DFT results

Compound & Space group & Functional & Ionisation energy [eV] \\
\hline
(110)-oriented orthorhombic indium orthovanadate surface & #62 & r2SCAN+rVV10 & 7.59 \\